{"compound": "Al2 Ni9 Ru1", "space_group": "P4/mmm", "method": "DFT-r2SCAN", "worst-axis resistivity scaling figure of merit ρ_0 × λ [×10⁻¹⁶ Ω m²]": 12.7, "spin polarization P of the electric current [%]": 52}
{"compound": "Al2 Ge1 O6 Pb1", "space_group": "C2/c", "method": "r2SCAN shifted to the HSE06 gap+SOC", "photon energy at which the direct absorption coefficient reaches 1 μm⁻¹ [eV]": 4.73, "calculated absorption onset relative to the band gap [eV]": 0.04, "photon energy at which the direct absorption coefficient reaches 10 μm⁻¹ [eV]": 4.93, "direct absorption coefficient at 589 nm [per μm]": 0.00, "ideal solar conversion efficiency of a 0.5 micron thick PV cell without phonon-assisted absorption [%]": 0.0}
{"compound": "C5H4O3", "space_group": "P2_12_12_1", "method": "DFT-HSE06", "calculated smallest direct band-gap energy E_g,dir [eV]": 4.98, "calculated E_g^SOC [eV]": 4.98}
{"compound": "BaLu2PdO5", "space_group": "P4/mbm", "method": "r2SCAN shifted to the HSE06 gap", "static index of refraction (electronic only)": 2.18, "electronic part of the relative permittivity (ε_el)": 4.75, "n at 589 nm": 2.24, "birefringence in the long-wavelength limit": 0.102, "birefringence value (Δn) at λ = 589 nm": 0.124, "V_d": 28}